Calculated properties

[DFT-PBEsol] Sr-Pd compound Sr2Pd3 in Cmce, no. 64: density of states within about 0.2 eV of the Fermi level = 0.280 states/eV per atom, shear modulus (Hill average) = 26.43 GPa, Young's modulus (Hill average) = 70.32 GPa, Poisson's ratio (Hill average) = 0.330, longitudinal speed of sound in a polycrystal = 3.796 km/s, transverse speed of sound in a polycrystal = 1.911 km/s
[r²SCAN+SOC] NbPtGe in Pnma, (010) surface, 7.9 Å film: density of states within about 0.2 eV of the Fermi level = 0.763 states/eV per atom
[r²SCAN+SOC] Mg-Pt-In compound MgPtIn in F-43m, no. 216, (110) slab, 11.1 Å film: density of states within about 0.2 eV of the Fermi level = 0.461 states/eV per atom
[HSE03] Mg-Pd-Al compound Mg3Pd4Al2 in P-3m1, no. 164, (0001) slab, 8.4 Å film: density of states within about 0.2 eV of the Fermi level = 0.300 states/eV per atom
[DFT-PBEsol] B11 TiAu in P4/nmm, no. 129, (100) slab, 8.3 Å film: density of states within about 0.2 eV of the Fermi level = 1.067 states/eV per atom
[DFT-r2SCAN] Ca-Au-In compound CaAu2In2 in I4/mmm, no. 139, (100) slab, 6.5 Å film (remark: doubtful): density of states within about 0.2 eV of the Fermi level = 0.629 states/eV per atom
[HISS] Pd-Ni-Sn compound PdNi2Sn4 in R-3m, no. 166, (10-11) slab, 10.6 Å film: density of states within about 0.2 eV of the Fermi level = 0.330 states/eV per atom
[r²SCAN+SOC] Mg-La-Cu-Ga compound MgLaCu2Ga2 in P-3m1, no. 164, (11-20) slab, 8.5 Å film: density of states within about 0.2 eV of the Fermi level = 0.709 states/eV per atom
[PBEsol+SOC] MoVSeTe3 in C2/m, no. 12, 2D sheet, 1 layer: density of states within about 0.2 eV of the Fermi level = 0.608 states/eV per atom, largest spin moment on one atom = 0.736 μB, largest orbital moment on one atom, in size = 0.019 μB
[r²SCAN+rVV10] L12 Mn3Sb: density of states within about 0.2 eV of the Fermi level = 0.988 states/eV per atom, mean Fermi velocity = 3.451 10⁵ m/s, spin polarisation near the Fermi level = -57.00 %, largest spin moment on one atom = 3.780 μB
[DFT-HSE06] L1₂-ordered Pt3Ag: density of states within about 0.2 eV of the Fermi level = 0.664 states/eV per atom
[r²SCAN+D3(BJ)] Pt-Cu compound Pt3Cu4 in R3m, no. 160, (11-20) slab, 6.7 Å film: density of states within about 0.2 eV of the Fermi level = 0.719 states/eV per atom